r2SCAN+rVV10 gives a-SiB1.652N1.696 (ρ = 2.473 g/cm³) (remark: a learned potential made the glass) an average bond length of 1.700 Å, an energy of formation of -0.597 eV/atom and a mean normal stress (positive in compression) of 2.2 GPa.
r2SCAN+rVV10 gives a-Si21.9Ca8.1La6.5B4.1O42.8N16.6 (remark: a learned potential made the glass) an average bond length of 2.057 Å and an energy of formation of -2.62 eV/atom.
r2SCAN+rVV10 gives amorphous Si54Ca20Sr16B10 oxynitride with 28% N (remark: a learned potential made the glass) an average bond length of 2.080 Å and an energy of formation of -2.55 eV/atom.